Calculations on CuNiO2 (space group P-4m2, no. 115) (2/2 superlattice) with MACE-MPA-0 (machine-learned potential) yield a shear modulus (Hill average) of 32.65 GPa, a Young's modulus (Hill average) of 89.12 GPa and a Poisson's ratio (Hill average) of 0.365. With SevenNet-l3i5 (machine-learned potential), we obtain for BaCaO6PbZr (space group C2/m, no. 12) (2/2 superlattice) a shear modulus (Hill average) of 58.20 GPa, a Young's modulus (Hill average) of 150.7 GPa, a Poisson's ratio (Hill average) of 0.294, a longitudinal speed of sound in a polycrystal of 5.607 km/s, a transverse speed of sound in a polycrystal of 3.027 km/s and an elastic Debye temperature of 408.4 K. With PET-MAD-S 1.6 (machine-learned potential), we obtain for Hf2Zr2CN2 (space group P2) (2 + 2 superlattice) a shear modulus (Hill average) of 137.8 GPa, a Young's modulus (Hill average) of 330.7 GPa, a Poisson's ratio (Hill average) of 0.200, a longitudinal speed of sound in a polycrystal of 6.088 km/s, a transverse speed of sound in a polycrystal of 3.730 km/s and an elastic Debye temperature of 510.2 K. With PET-OMAD-S (machine-learned potential), we obtain for Al6BiSbTe4 (space group P4/mmm, no. 123) (1/1 superlattice) a shear modulus (Hill average) of 31.73 GPa, a Young's modulus (Hill average) of 80.55 GPa, a Poisson's ratio (Hill average) of 0.269, a longitudinal speed of sound in a polycrystal of 4.170 km/s, a transverse speed of sound in a polycrystal of 2.343 km/s and an elastic Debye temperature of 269.1 K. Calculations on Ag2AlFeCl6I2 (space group P1) (1 + 1 superlattice) with MACE-MPA-0 (machine-learned potential) (remark: doubtful: it relaxed to a cell whose proportions differ from the given one's by over 8%) yield a shear modulus (Hill average) of 2.93 GPa, a Young's modulus (Hill average) of 7.38 GPa, a Poisson's ratio (Hill average) of 0.258, a longitudinal speed of sound in a polycrystal of 1.763 km/s, a transverse speed of sound in a polycrystal of 1.007 km/s and an elastic Debye temperature of 100.3 K. With PET-OMAD-S (machine-learned potential), we obtain for Ag4Ge3Sr2Zn (space group P-4m2, no. 115) a shear modulus (Hill average) of 21.65 GPa, a Young's modulus (Hill average) of 58.58 GPa, an elastic constant C11 of 101.3 GPa, an elastic constant C12 of 31.70 GPa, an elastic constant C13 of 61.11 GPa and an elastic constant C33 of 92.82 GPa. Calculations on FeMnNi2 (space group Pmmm, no. 47) (3/3 superlattice) with PET-OMat-S (machine-learned potential) (remark: doubtful: it relaxed to a cell whose proportions differ from the given one's by over 8%) yield a shear modulus (Hill average) of 62.54 GPa, a Young's modulus (Hill average) of 161.4 GPa, a Poisson's ratio (Hill average) of 0.290, a longitudinal speed of sound in a polycrystal of 5.113 km/s, a transverse speed of sound in a polycrystal of 2.778 km/s and an elastic Debye temperature of 406.6 K. With SevenNet-0 (machine-learned potential), we obtain for Al3Ga3N3P2As (space group Pm) (1 + 1 superlattice) a shear modulus (Hill average) of 33.49 GPa, a Young's modulus (Hill average) of 88.53 GPa, a highest zone-centre vibration of the computed cell of 556.7 cm⁻¹, a Poisson's ratio (Hill average) of 0.322, a Vickers hardness (empirical estimate) of 5.057 GPa and a longitudinal speed of sound in a polycrystal of 5.601 km/s. Calculations on Sc6Ru4FeCo (space group Pmma) (2 + 2 superlattice) with PET-OMat-S (machine-learned potential) yield a shear modulus (Hill average) of 42.64 GPa, a Young's modulus (Hill average) of 113.3 GPa, a Poisson's ratio (Hill average) of 0.329, a longitudinal speed of sound in a polycrystal of 4.997 km/s, a transverse speed of sound in a polycrystal of 2.523 km/s and an elastic Debye temperature of 332.2 K. With PET-OMat-S+D3(BJ) (machine-learned potential), we obtain for CaMg2Se3 (space group P-3m1, no. 164) a shear modulus (Hill average) of 43.00 GPa, a Young's modulus (Hill average) of 104.7 GPa, an elastic constant C11 of 114.8 GPa, an elastic constant C12 of 35.81 GPa, an elastic constant C13 of 33.72 GPa and an elastic constant C33 of 118.3 GPa. With SevenNet-0 (machine-learned potential), we obtain for CsO2Sc (space group R-3m, no. 166) a shear modulus (Hill average) of 52.15 GPa, a Young's modulus (Hill average) of 133.2 GPa, an elastic constant C11 of 204.2 GPa, an elastic constant C12 of 75.26 GPa, an elastic constant C13 of 41.12 GPa and an elastic constant C33 of 181.2 GPa. With DFT (r2SCAN), we obtain for Br2Cl2Li2Mn (space group Pmm2, no. 25) (2/2 superlattice) a shear modulus (Hill average) of 14.31 GPa, a Young's modulus (Hill average) of 35.86 GPa, a largest spin moment on one atom of 4.566 μB, an orbital moment of the most magnetic element of 0.003 μB, a Poisson's ratio (Hill average) of 0.253 and a longitudinal speed of sound in a polycrystal of 3.646 km/s. Calculations on GeNb2SiTa (space group Pmc21, no. 26) (4/4 superlattice) with PET-MAD-S 1.6 (machine-learned potential) yield a shear modulus (Hill average) of 94.94 GPa, a Young's modulus (Hill average) of 240.2 GPa, a Poisson's ratio (Hill average) of 0.265, a longitudinal speed of sound in a polycrystal of 5.561 km/s, a transverse speed of sound in a polycrystal of 3.143 km/s and an elastic Debye temperature of 411.7 K. With PET-OMat-S (machine-learned potential), we obtain for Al4Co2Ni3Pt3 (space group Pm, no. 6) (1/1 superlattice) a shear modulus (Hill average) of 69.84 GPa, a Young's modulus (Hill average) of 184.1 GPa, a Poisson's ratio (Hill average) of 0.318, a longitudinal speed of sound in a polycrystal of 4.997 km/s, a transverse speed of sound in a polycrystal of 2.582 km/s and an elastic Debye temperature of 365.6 K. Calculations on FeNi4 (space group I4/m, no. 87) with SevenNet-l3i5 (machine-learned potential) yield a shear modulus (Hill average) of 75.85 GPa, a Young's modulus (Hill average) of 198.6 GPa, an elastic constant C11 of 250.9 GPa, an elastic constant C12 of 109.9 GPa, an elastic constant C13 of 151.3 GPa and an elastic constant C33 of 234.0 GPa. Calculations on CCrSnV (space group P-3m1, no. 164) with PET-OMat-S (machine-learned potential) yield a shear modulus (Hill average) of 62.68 GPa, a Young's modulus (Hill average) of 160.6 GPa, an elastic constant C11 of 209.7 GPa, an elastic constant C12 of 76.50 GPa, an elastic constant C13 of 83.41 GPa and an elastic constant C33 of 195.9 GPa. With MACE-MPA-0 (machine-learned potential), we obtain for TaMoCu3Ni3 (space group P-6m2) (1 + 1 superlattice) a shear modulus (Hill average) of 57.98 GPa, a Young's modulus (Hill average) of 156.8 GPa, an elastic constant C11 of 244.9 GPa, an elastic constant C12 of 152.4 GPa, an elastic constant C13 of 121.8 GPa and an elastic constant C33 of 309.1 GPa. Calculations on Al2CrGa2Ti4W (space group Pm, no. 6) (4/4 superlattice) with PET-OMat-S (machine-learned potential) yield a shear modulus (Hill average) of 54.36 GPa, a Young's modulus (Hill average) of 140.7 GPa, a Poisson's ratio (Hill average) of 0.294, a longitudinal speed of sound in a polycrystal of 5.384 km/s, a transverse speed of sound in a polycrystal of 2.907 km/s and an elastic Debye temperature of 383.2 K. With SevenNet-0 (machine-learned potential), we obtain for Al3Co4Ga3Pt2 (space group Pmmm, no. 47) (1/1 superlattice) (remark: doubtful: it relaxed to a cell whose proportions differ from the given one's by over 8%) a shear modulus (Hill average) of 34.82 GPa, a Young's modulus (Hill average) of 97.71 GPa, a Poisson's ratio (Hill average) of 0.403, a longitudinal speed of sound in a polycrystal of 4.671 km/s, a transverse speed of sound in a polycrystal of 1.883 km/s and an elastic Debye temperature of 270.7 K. With PET-OMat-S (machine-learned potential), we obtain for Al2Pt2Rh (space group Cmmm, no. 65) a shear modulus (Hill average) of 46.46 GPa, a Young's modulus (Hill average) of 128.2 GPa, a Poisson's ratio (Hill average) of 0.380, a longitudinal speed of sound in a polycrystal of 4.420 km/s, a transverse speed of sound in a polycrystal of 1.946 km/s and an elastic Debye temperature of 266.3 K. With PET-OMat-S (machine-learned potential), we obtain for CoGaMnPt (space group F-43m, no. 216) a shear modulus (Hill average) of 57.73 GPa, a Young's modulus (Hill average) of 155.1 GPa, an elastic constant C11 of 197.2 GPa, an elastic constant C12 of 149.2 GPa, an elastic constant C44 of 102.4 GPa and a highest zone-centre vibration of the computed cell of 232.1 cm⁻¹. Calculations on IrCo2Ni2 (space group P4/n) (2 + 2 superlattice) with SevenNet-l3i5 (machine-learned potential) yield a shear modulus (Hill average) of 98.70 GPa, a Young's modulus (Hill average) of 262.5 GPa, a Poisson's ratio (Hill average) of 0.330, a longitudinal speed of sound in a polycrystal of 5.588 km/s, a transverse speed of sound in a polycrystal of 2.817 km/s and an elastic Debye temperature of 417.6 K. With MACE-MPA-0 (machine-learned potential), we obtain for CaSe2Y (space group P4/mmm, no. 123) a shear modulus (Hill average) of 38.85 GPa, a Young's modulus (Hill average) of 96.38 GPa, an elastic constant C11 of 109.1 GPa, an elastic constant C12 of 57.00 GPa, an elastic constant C13 of 20.40 GPa and an elastic constant C33 of 143.2 GPa. Calculations on Co4Rh (space group I4/m, no. 87) with PET-OMat-S (machine-learned potential) yield a shear modulus (Hill average) of 83.18 GPa, a Young's modulus (Hill average) of 208.8 GPa, an elastic constant C11 of 232.6 GPa, an elastic constant C12 of 82.18 GPa, an elastic constant C13 of 112.7 GPa and an elastic constant C33 of 199.4 GPa.